evGW0@PBEsol predicts that LaPbSbO6 in P312 (at 10 GPa) has a calculated smallest direct gap of 4.325 eV.
DFT (PBEsol) gives trigonal Cs1 In1 O8 W2 in P-3m1 (-2% isotropic strain within the (10-10) plane) a static dielectric constant of 5.9.
WC predicts that HfSn2GeO8 in Cmmm (remark: doubtful: it includes the strain energy of another functional's geometry) has a formation energy of -2.07 eV per atom.
rVV10 gives InGeTe3 in P-31m an elastic constant C44 of 8.18 GPa and a Poisson's ratio (Hill average) of 0.290.
r²SCAN+rVV10 predicts that monoclinic ordered HfTa0.5Nb0.5S2Se2 in C2/m has a density of states within about 0.4 eV of the Fermi level of 0.402 states/eV per atom.
DFT (r2SCAN) gives trigonal F6 Nb1 Zn1 in P312 (+2.4% isotropic strain within the (0001) plane) a density of states within about 0.2 eV of the Fermi level of 1.679 states/eV per atom, an energy relative to the unstrained cell of 3.410 meV/atom and a mean in-plane stress, positive in tension of 1.485 GPa.
DFT (r2SCAN) predicts that trigonal Al1 Ga4 Lu1 P6 in P3m1 has a mean electronic relative permittivity of 8.904 and a long-wavelength refractive index (mean over directions) of 2.984.
RPA@PBEsol predicts that A15 V3Ge (remark: doubtful: it includes the strain energy of another functional's geometry) has a formation energy of -0.38 eV per atom. Experimentally, it has a formation enthalpy of -141.2 kJ/mol (cubic, 298 K).
DFT (PBEsol) gives trigonal Cu1 Ir1 Ni1 in P3m1 a longitudinal speed of sound in a polycrystal of 5.291 km/s, a transverse speed of sound in a polycrystal of 2.816 km/s and an elastic Debye temperature of 406.7 K.
DFT (r2SCAN) predicts that orthorhombic Al1 Sc2 Zn1 in Pmma has a density of states within about 0.2 eV of the Fermi level of 0.622 states/eV per atom.
hybrid DFT (HSE06) gives SrCoO6I in P312 a formation energy of -1.33 eV per atom.
DFT (PBEsol) predicts that MgZn2S2Te in P3m1 has a hole mass (harmonic mean over directions) of 0.266 m_e, a shear modulus (Hill average) of 24.12 GPa, a Young's modulus (Hill average) of 63.67 GPa, an elastic constant C11 of 98.79 GPa and an elastic constant C12 of 42.46 GPa.
DFT-LDA predicts that Cr3Si-type Ti3Pt (+1% isotropic strain within the (111) plane) has a density of states within about 0.2 eV of the Fermi level of 1.194 states/eV per atom, an energy relative to the unstrained cell of 1.942 meV/atom and a mean in-plane stress, positive in tension of 2.235 GPa.
DFT (r2SCAN) predicts that ScZrN2 in R-3m has a resistivity at 300 K of 13.4 μΩ cm.
hybrid DFT (HSE06) gives wurtzite GaAs in P63mc (-1.5% biaxial strain in the (11-20) plane, other dimensions held) a calculated smallest direct gap of 1.433 eV. When unstrained GaAs (zincblende, F-43m) is measured, the band gap is 1.43 eV.
DFT (PBEsol) predicts that orthorhombic Al1 Au1 Ga2 Ge2 Sc3 in Amm2 (remark: without LO-TO splitting) has a highest zone-center phonon frequency of 325 cm⁻¹.
DFT (PBEsol) gives monoclinic Bi1 Ga1 O3 in Cm (P = 12 GPa) a volume of 11.6 Å³ per atom.
revTPSS gives monoclinic Ca1 Hf1 Na2 Te4 in P2/m (remark: doubtful) a mean electron effective mass of 0.35 electron masses.
DFT (r2SCAN) predicts that tetragonal ordered Sr0.5Ca0.5O in P4/mmm (P = 6 GPa) has a volume of 14.9 Å³ per atom.
DFT (r2SCAN) gives orthorhombic ordered Hg0.25Mg0.75Te0.25Se0.75 in Amm2 a formation energy of -1.08 eV per atom.
HSEsol predicts that tetragonal N4 Nb3 Zr1 in I4/mmm has a calculated band gap of 0.00 eV.
DFT (PBEsol) predicts that Sc3TaN4 in Cmmm (remark: without LO-TO splitting) has a highest zone-center phonon frequency of 612 cm⁻¹.
RS-DDH predicts that orthorhombic I4 Li1 Na2 Tl1 in Cmmm (-1% isotropic strain within the (010) plane) has a calculated band gap of 4.16 eV.
LAK predicts that tetragonal Ca1 Cl2 I2 Rb2 in I4/mmm has a hole mass (harmonic mean over directions) of 1.330 m_e.
DFT (r2SCAN) predicts that MoSi2-type Ti2Pd in I4/mmm (-4.5% biaxial strain in the (100) plane, other dimensions held) has a mean distance to the nearest neighbour of 2.654 Å, a shortest distance from Pd to its first shell of neighbours of 2.654 Å and a longest distance from Pd to its first shell of neighbours of 2.654 Å.
optB88-vdW predicts that rhombohedral Cu4 Ni2 Sb3 Sn3 in R32 (under biaxial strain of +3% in the (11-20) plane, other dimensions fixed) has a density of states within about 0.4 eV of the Fermi level of 0.439 states/eV per atom.
r²SCAN+rVV10 gives tetragonal Ba1 Ni2 O7 Pb2 in I4/mmm (at the lattice parameters of BaNi2Sn2O7) a net magnetic moment of 0.33 μB per atom.
HISS predicts that monoclinic Ga4 O8 Si1 in C2/m (+1.5% isotropic strain within the (001) plane) has a calculated smallest direct gap of 5.562 eV.
GFN1-xTB (tight binding) predicts that 1T-NbS2 in P-3m1 has a density of states within about 0.4 eV of the Fermi level of 0.934 states/eV per atom.
DFT (PBEsol) predicts that orthorhombic Ga1 Ni2 Y2 in Immm has a volume of 17.8 Å³ per atom.
DFT (PBEsol) predicts that Mg2Zn3CdO6 in P1 has a mean electron effective mass of 0.20 electron masses.
DFT (r2SCAN) predicts that triclinic Ge4 O1 S7 in P1 has a mean electron effective mass of 0.93 electron masses.